{"formula": "aqueous cleavage of the Hf-N bond of Hf(NH2)3-NHHf(NH2)3 (a cluster model of a nitrogen-rich nitride of Hf) by F⁻", "case": "3 additional explicit waters, etchant concentration 1 mol/L, via initial coordination of the entering group to the metal", "xc": "r2SCAN-D4/SMD//B3LYP-D4", "remark": "this method missed its lab check; includes the metal's uptake of water; the metal may hold too few waters; forms with a further bridge, which can be much lower, were left out", "G(first intermediate) − G(separated reactants) at 25 °C (intermediate with the bond intact and a new non-water group on the metal) [kJ/mol]": -329.7, "Gibbs free energy of the second transition state (H transfer) relative to the separated reactants at 25 °C [kJ/mol]": -308.8, "ΔG(separated reactants → Int2) at 25 °C, with the bond still intact and a new ligand other than water on the metal [kJ/mol]": -308.9, "Gibbs free energy of TS3 (Hf-N bond cleavage) relative to the separated reactants at 25 °C [kJ/mol]": -279.1}
{"formula": "the aqueous cleavage of the B-O bond of B(OH)2-OSi(OH)3 (a cluster model of borosilicate glass) by HF2⁻ with NH4⁺", "case": "3 further explicit waters, etchant at 1 mol/L, its parts already together, associative path", "xc": "ωB97M-V/C-PCM//B3LYP-D4", "remark": "this method missed its lab check", "G(first intermediate, adduct) − G(separated reactants) at 25 °C [kJ/mol]": 6.7}
{"formula": "aqueous oxidation of the Si-H bond of Si(SiH3)(CH3)(OH)-H (a cluster model of silicon with carbon) by peracetic acid", "case": "stepwise oxidative pathway, 1 M etchant, 3 added explicit waters", "xc": "PBE0-D3(BJ)/SMD//B3LYP-D4", "remark": "this method missed its lab check", "G(first intermediate, adduct) − G(separated reactants) at 25 °C [kJ/mol]": 82.1, "second-intermediate free energy referenced to the free reactants (adduct, 25 °C) [kJ/mol]": 46.5, "Gibbs energy of the third transition state relative to the separated reactants (H-O forms, Si-H breaks, O-O breaks and H transfer, 25 °C) [kJ/mol]": 94.5}
{"formula": "wet chemical oxidation of the Si-Sn bond in SiGeSn (cluster model SiH₂(OH)-SnH₃) by aqueous H₂O₂", "case": "stepwise oxidative pathway, 1 M etchant, 3 added explicit waters", "xc": "r2SCAN-D4/SMD//B3LYP-D4", "remark": "this method missed its lab check", "G(first intermediate, adduct) − G(separated reactants) at 25 °C [kJ/mol]": 56.4, "second-intermediate free energy referenced to the free reactants (adduct, 25 °C) [kJ/mol]": 34.0, "free-energy level of the third transition state relative to the separated reactants, Sn-O bond making with Si-Sn and O-O scission and H transfer, 25 °C [kJ/mol]": 37.3}
{"formula": "reaction of F⁻ with SiF₃-CH₂Cl in water that breaks the Si-C bond (cluster model of an as-made or post-plasma low-k film)", "case": "3 added explicit waters, c(etchant) = 1 mol/L, along the associative path", "xc": "PBE0-D3(BJ)/SMD//B3LYP-D4", "remark": "this method missed its lab check", "G(first intermediate, adduct) − G(separated reactants) at 25 °C [kJ/mol]": -21.1, "G(TS2) − ΣG(isolated reactants) for the Si–O bond-forming step at 25 °C [kJ/mol]": 0.1, "second-intermediate free energy referenced to the free reactants (adduct, 25 °C) [kJ/mol]": -4.8, "ΔG_TS3 (relative to separated reactants, Si-C breaking, H transfer, T = 25 °C) [kJ/mol]": 90.4, "G(product complex) − G(separated reactants) at 25 °C [kJ/mol]": -120.5}
{"formula": "aqueous cleavage of the Si-Si bond of SiF₃-SiH₂PH₂ (a cluster model of phosphorus-doped silicon) by HF₂⁻", "case": "3 added explicit waters, c(etchant) = 1 mol/L, along the associative path", "xc": "r2SCAN-D4/SMD//B3LYP-D4", "remark": "this method missed its lab check", "G(first intermediate, adduct) − G(separated reactants) at 25 °C [kJ/mol]": -20.3, "free energy of the second transition state (Si–F bond formation and hydrogen transfer) with respect to the isolated reactants at 25 °C [kJ/mol]": -1.3, "second-intermediate free energy referenced to the free reactants (adduct, 25 °C) [kJ/mol]": -13.5, "free energy of the third TS referenced to infinitely separated reactants (Si–Si breaks) at 25 °C [kJ/mol]": 28.4, "G(Int3) − G(separated reactants) at 25 °C (Int3: bond cleaved, new group on the centre) [kJ/mol]": 12.3, "G(product complex) − G(separated reactants) at 25 °C [kJ/mol]": -149.7}
{"formula": "H₃PO₄ etching of the Sn-O bond of the Sn(OH)₃-OZn(OH)(H₂O)₂ cluster (model of an In, Ga, Zn or Sn oxide, e.g. IGZO or ITO) in water", "case": "3 additional explicit waters, etchant concentration 1 mol/L, via initial coordination of the entering group to the metal", "xc": "LC-ωPBE-D3(BJ)/SMD//B3LYP-D4", "remark": "this method missed its lab check; includes the metal's uptake of water; the metal may hold too few waters; forms with a further bridge, which can be much lower, were left out", "G(first intermediate) − G(separated reactants) at 25 °C (intermediate with the bond intact and a new non-water group on the metal) [kJ/mol]": -160.7, "ΔG(separated reactants → Int2) at 25 °C, with the bond still intact and a new ligand other than water on the metal [kJ/mol]": -126.8, "Gibbs free energy of TS3 (Sn-O bond cleavage) relative to the separated reactants at 25 °C [kJ/mol]": -113.6, "G(product complex) − G(separated reactants) at 25 °C [kJ/mol]": -136.9}